First-principles data

According to LDA on r²SCAN+rVV10 geometries, a free-standing (111) film of 3 cation layers cut from polar orthorhombic (Pca21) Hf0.5Zr0.5O2 (polar axis c, Hf and Zr in alternate planes, with 4 × (O replaced by 2 F) on each face per 45 Å² cell) (remark: not checked against measurements; it may have no barrier to the lower form; only metastable) has a difference in vacuum energy level, positively poled face minus negatively poled face of -0.62 eV.
At the HSE06 on r²SCAN+rVV10 geometries level, a free-standing (101) slab of polar orthorhombic (Pca21) ZrO2 with 8 cation layers (c-axis polarization, NH-for-O substitution on both sides of the slab (1 per side, cell area 37 Å²)) (remark: not checked against measurements; it may have no barrier to the lower form; sensitive to the arrangement of H; only metastable) shows a difference in vacuum energy level, positively poled face minus negatively poled face of -1.70 eV.